GaSe/HfSSe van der Waals heterostructure with GaSe below and HfSSe above, AbbA CbA stacked, HfSSe sequence S-Hf-Se from the bottom, anion positions in capital letters, lowest plane first, strained to remove the lattice mismatch
functional: HSE06-D3(BJ) on r2SCAN+rVV10 geometries
remark: not checked against measurements; sensitive to the layer spacing, which this method didn't relax
energy difference from the AbbA BaC stacking order: -15.83 meV per unit cell